Simulation summary

compound  space group  case  functional  result
nadorite (PbSbO₂Cl)  -  -  HSE06+D3  calculated electronic band gap 2.75 eV
SrPrAl₄  F4̄3m  -  DFT-r2SCAN  ΔE_f -0.40 eV/atom
RhTeI  Pmmn  -  r2SCAN+rVV10  average volume per atom 28.5 Å³ per atom
LiLuO₂  I4₁/amd  -  DFT-HSE06  calculated direct gap E_g^dir 5.86 eV
Si: the Si(001) surface with 1 Ge and 3 H added, structure a36ece  -  -  DFT-r2SCAN  energy difference ΔE with respect to the starting configuration -0.37 eV
GaSb:Zn (N_Zn = 10^18.82 cm⁻³, T_growth = 400 °C, anion share = 0.7)  -  -  VASP (PBEsol with hybrid band edges)  log₁₀ of the valence-band hole concentration in cm⁻³ 18.82; common logarithm of the compensating charge per cubic centimetre 13.1; common logarithm of the solubility per cubic centimeter 20.07; μ − μ_sat -0.418 eV
RbPaO₃  Fd3̄m  -  r2SCAN+rVV10  average volume per atom 19.1 Å³ per atom
Pm₂SnI₂  R3̄m  -  r2SCAN+rVV10  interlayer sliding barrier 1.35 meV/Å²
Ni₆Ge₂Si  P6̄2m  (112̄1) surface  PET-MAD, on a structure that it relaxed and DFT didn't  hydrogen adatom adsorption energy E_ad predicted by an ML potential on its own relaxed structure -0.85 eV; CH₃ adsorption energy from relaxation with a machine-learned potential 0.07 eV; ΔE_H* − ΔE_CH₃* (ML potential, structure optimized with the same potential) -0.91 eV
KYO₂  R3̄m  -  DD-r2SCANH with spin-orbit coupling  DD-r2SCANH minimum direct gap minus fundamental gap 0.20 eV
Mo₂SbS₂  P2₁/m  -  DFT-r2SCAN  mass density 6.53 g/cm3; energy above the convex hull of competing phases -7 meV per atom; atomisation energy per atom 4.55 eV/atom; electronic density of states at the Fermi level N(E_F) 0.36 per eV per atom
Li₃Bi₅I₁₂  R3  -  DFT-r2SCAN  total magnetic moment per atom 0.00 μB/atom